Simulation summary

180° wall with an (010) wall plane in the polar o-phase (Pca2_1) of HfO₂, tetragonal displacement pattern conserved, polar layers translated by 1/2 unit cell, (εa, εb) = (-3%, 0%) perpendicular to P | HSE06 on r2SCAN+rVV10 geometries (remark: not checked against measurements) | DW energy: 349.1 mJ/m² | barrier for the whole wall to move one step, with oxygen staying in its cation tetrahedron: 94.9 mJ/m²
180° wall with an (100) wall plane in the polar o-phase (Pca2_1) of ZrO₂, tetragonal displacement pattern conserved, polar layers translated by 1/2 unit cell, (εa, εb) = (+1.5%, 0%) perpendicular to P | LDA on r2SCAN+rVV10 geometries (remark: not checked against measurements) | DW energy: 427.8 mJ/m²
w-BN with a 180° domain wall on (31-40), at +2% biaxial strain transverse to the polar axis, IDB* domain wall, kink-to-kink distance 3½ cells, step carried by the kinks already present | DFT-r2SCAN (remark: not checked against measurements) | DW energy: 818.2 mJ/m² | DW migration barrier (whole wall, one step): 450.9 mJ/m² | ΔP between the adjacent domains: 413.5 μC/cm²
the 180° domain wall on (21-30) in wurtzite SiC, an IDB* with a kink every 2½ cells, whose step moves those kinks | HSE06 on r2SCAN+rVV10 geometries (remark: not checked against measurements) | DW energy: 545.1 mJ/m² | DW migration barrier (whole wall, one step): 389.7 mJ/m²
the 180° domain wall on (21-30) in wurtzite ZnO, an IDB* with a kink every 2½ cells, whose step moves those kinks, at -2% biaxial strain across the polar axis | LDA on r2SCAN+rVV10 geometries (remark: not checked against measurements) | DW energy: 243.6 mJ/m² | DW migration barrier (whole wall, one step): 127.2 mJ/m²
the 180° domain wall on (11-20) in wurtzite AlN, the armchair inversion boundary, at +1% biaxial strain across the polar axis | LDA on r2SCAN+rVV10 geometries (remark: not checked against measurements) | DW energy: 292.7 mJ/m² | DW migration barrier (whole wall, one step): 262.5 mJ/m²
180° wall with an (110) wall plane in the polar o-phase (Pca2_1) of Hf₀.₅Zr₀.₅O₂, with the tetragonal pattern kept and the polar layers shifted by half a cell, cations ordered in planes that alternate along c | HSE06 on r2SCAN+rVV10 geometries (remark: not checked against measurements) | DW energy: 341.2 mJ/m² | barrier for the whole wall to move one step, with oxygen staying in its cation tetrahedron: 19.8 mJ/m²